{"compound": "gaseous SiMe2(OSiH3)", "system": "name: dimethyl(siloxo)silicon", "method": "PBE0-D3(BJ)//ωB97X-D3(BJ)", "remark": "not checked against measurements", "vertical ionization energy [eV]": 7.42, "adiabatic ionization energy [eV]": 6.13, "vertical electron affinity [eV]": 0.37, "adiabatic electron affinity [eV]": 1.05, "anion vertical detachment energy [eV]": 1.73}
{"compound": "gaseous GaCl2", "system": "name: gallium dichloride", "method": "ωB97M-V//ωB97X-D3(BJ)", "remark": "not checked against measurements", "vertical ionization energy [eV]": 9.32, "adiabatic ionization energy [eV]": 8.13, "vertical electron affinity [eV]": 2.43, "adiabatic electron affinity [eV]": 3.11, "anion vertical detachment energy [eV]": 3.68}
{"compound": "gaseous Ga(O2CH)", "system": "name: (formato)gallium", "method": "CCSD(T)//ωB97X-D3(BJ)", "remark": "not checked against measurements", "vertical ionization energy [eV]": 9.64, "adiabatic ionization energy [eV]": 9.35, "adiabatic electron affinity (the anion is rearranged) [eV]": 0.10, "anion vertical detachment energy (the anion is rearranged) [eV]": 0.68}
{"compound": "gaseous Mn(MeCp)(CO)", "system": "name: carbonyl(methylcyclopentadienyl)manganese", "method": "r²SCAN-D4//ωB97X-D3(BJ)", "remark": "not checked against measurements", "vertical ionization energy [eV]": 6.53, "vertical electron affinity [eV]": 0.56, "adiabatic electron affinity [eV]": 0.86, "anion vertical detachment energy [eV]": 1.07}